Within r2SCAN meta-GGA, Ti₃Mn₄P₄ (Immm) is found to have a per-atom electron population of the occupied Ti(3d) states of 3.0, an occupied Ti 3d band centre relative to EF of -2.30 eV, a per-atom electron population of the occupied Mn(3d) states of 5.9, an occupied Mn 3d band centre relative to EF of -2.43 eV, a per-atom electron population of the occupied P(3p) states of 3.8 and an occupied P 3p band centre relative to EF of -4.93 eV.

Within r2SCAN meta-GGA, CaY2Au3In3 (Amm2) is found to have a per-atom electron population of the occupied In(5p) states of 2.5 and an occupied In 5p band centre relative to EF of -2.60 eV.

Within r2SCAN meta-GGA, Tl₂AgF₆ (P4₂/mnm) is found to have a per-atom electron population of the occupied F(2p) states of 5.6 and an occupied F 2p band centre relative to EF of -4.96 eV.

YTiTaO6 (P21/c) was studied in r2SCAN meta-GGA, where its per-atom electron population of the occupied O(2p) states equals 4.9 and its VBM-referenced center of mass of the occupied O 2p partial DOS equals -2.10 eV.